- NiAs-type scandium monotelluride [P63/mmc]: TPSS (remark: doubtful) average electron speed at the Fermi level 2.944 10⁵ m/s
- tetragonal WNbMoAl [P4mm]: optB88-vdW (remark: doubtful) average electron speed at the Fermi level 2.891 10⁵ m/s
- Pd [R-3m]: DFT (PBEsol) (remark: doubtful) average electron speed at the Fermi level 2.339 10⁵ m/s
- Y2NiZn [P4/mmm]: DFT-LDA (remark: doubtful) average electron speed at the Fermi level 4.238 10⁵ m/s